First-principles data

Compound, Symmetry, Case, Functional, Remark, Result
LaRu2P2, I4/mmm, r2SCAN structure, LAK + Boltzmann transport with a constant relaxation time, the same calculation in r2SCAN missed its lab check on Hall coefficients for a constant mean free path, ordinary weak-field Hall coefficient at 295 K (negative if electron-like) (field along a) 2.08 ×10⁻¹⁰ m³/C; ordinary weak-field Hall coefficient at 295 K (negative if electron-like) (field along c) -4.59 ×10⁻¹⁰ m³/C; ordinary weak-field Hall coefficient at 295 K (negative if electron-like) (averaged over directions) -0.144 ×10⁻¹⁰ m³/C
AuCu3-type YIn3, -, r2SCAN-relaxed structure, r²SCAN + Boltzmann transport with a constant mean free path, this method missed its lab check, ordinary weak-field Hall coefficient at 295 K (negative if electron-like) -0.974 ×10⁻¹⁰ m³/C
tetragonal BaAu2Sn2, "P4/nmm, No. 129", r2SCAN-relaxed structure, r²SCAN + Boltzmann transport with a constant relaxation time, this method missed its lab check on Hall coefficients for a constant mean free path; so anisotropic that a polycrystal's value can lie far from the mean, ordinary weak-field Hall coefficient at 295 K (negative if electron-like) (field along a) 5.73 ×10⁻¹⁰ m³/C; ordinary weak-field Hall coefficient at 295 K (negative if electron-like) (field along c) -1.97 ×10⁻¹⁰ m³/C; ordinary weak-field Hall coefficient at 295 K (negative if electron-like) (averaged over directions) 3.16 ×10⁻¹⁰ m³/C
tetragonal TiSb2, "I4/mcm, No. 140", r2SCAN-relaxed structure, r²SCAN + Boltzmann transport with a constant relaxation time, this method missed its lab check on Hall coefficients for a constant mean free path, ordinary weak-field Hall coefficient at 295 K (negative if electron-like) (field along a) -65.8 ×10⁻¹⁰ m³/C; ordinary weak-field Hall coefficient at 295 K (negative if electron-like) (field along c) 40.5 ×10⁻¹⁰ m³/C; ordinary weak-field Hall coefficient at 295 K (negative if electron-like) (averaged over directions) -30.4 ×10⁻¹⁰ m³/C